Simulation summary

compound  symmetry  system  experiment  method  remark  low-frequency dielectric constant
Ca3BeN2O  P4/mmm  -  -  GGA-PBEsol  -  16
K2AgOBr  P4/mmm  -  -  GAM  -  9
CsMg4PAs2  P4/mmm  P = 4.5 GPa  -  r²SCAN  -  11
BaScLiSSe2  Cmcm  ε_biax = +1% in the (100) plane  -  GGA-PBEsol  -  19
Mg2SiO4  I-42d  at 3 GPa  Mg2SiO4 (forsterite, Pnma) at ambient pressure: static permittivity = 6.2 (at 1 MHz)  r²SCAN  -  8
BaTiO3  Amm2  +1.12% shear strain between [100] and [001]  unstrained BaTiO3 (orthorhombic, Amm2): static permittivity = 800 (213 to 268 K, approximate, below 1e8 Hz)  r²SCAN  -  54
MgZnS2  I-42d  -  -  LDA+U  -  8
In7P5As2  R3m  -  -  r²SCAN  doubtful  14